First-principles data

bare NiSi(010), in the setting Pnma, whose b is the shortest axis, surface Ni atom (bonded to 6 Si, and to Ru of the adsorbate; 1.3 Å below the adsorbate-free surface's top heavy atom) beside intact adsorbed Ru(EtCp)2, coverage 0.44 per nm² by PBEsol ΔSCF on r2SCAN+rVV10 geometries (remark: its lab check passed, but had no case like this; the thin slab distorts; the surface is metastable, as it has a lower form; partly dissociated, with a bond stretched by over 18%) → EB(Ni 2p3/2) − EB(substrate Ni 2p3/2) -0.33 eV